First-principles data

glassy AlN, one Ne atom, lowest-energy site in one cell, centered 2.34 Å from the nearest atom of the pristine glass, shortest contact Ne–Al 2.41 Å / rev-vdW-DF2 on r2SCAN+rVV10 geometries (remark: not checked against measurements; a learned potential made the glass) / solution energy E_sol (gas-phase reference, negative = bound): 1.32 eV
clean RuAl(110) surface, surface Ru atom (bonded to 6 Al and 4 Ru, and to 2 C of the adsorbate; 0.2 Å above the adsorbate-free surface's top heavy atom) beside intact adsorbed thiophene, at a coverage of 1.00/nm² / r2SCAN ΔSCF on r2SCAN+rVV10 geometries (remark: its lab check passed, but had no case like this; its calibration, in a metal, may not carry over; at best metastable, as a reacted form is lower) / Ru 3d5/2 binding energy (referenced to the Fermi level, calibrated to one measured line): 278.98 eV